1. Pca2₁ HfO2 with 3.12% Mg on cation sites, compensated by vacancies on 1.56% of O sites, (111) film, -3% biaxial strain, one Hf31MgO63 SQS: r2SCAN+rVV10 (remark: not checked against measurements) lattice parameter a 5.156 Å, unit-cell dimension along the b axis 4.971 Å, lattice constant c 5.007 Å
2. surface reaction CH3C(CH3)OH_ads → CH3C(CH3)O_ads + H_ads on single-crystal Mo(110): rev-vdW-DF2 O-H separation at the saddle point for the dissociating bond 1.31 Å, imaginary frequency of the transition state (magnitude, rigid slab) 1316 cm⁻¹, q_ads(TS), net Bader charge -0.74 e, ZPE(TS) − ZPE(reactant state) -0.21 eV